Simulation summary

Within PBEsol, NbP (I41md) is found to have an E_f of -1.1 eV/atom.
TaWC2 (P3m1) was studied in LDA (remark: doubtful), where its E_f equals 0.3 eV/atom.
Ta2PSbS2 (Cm) was studied in PET-OMAD-S (machine-learned potential), where its E_f equals -0.7 eV/atom.
An ultrathin sheet of InGaSSe was studied in r²SCAN+D3(BJ) (remark: doubtful: it includes the strain energy of another functional's geometry), where its E_f equals -0.6 eV/atom.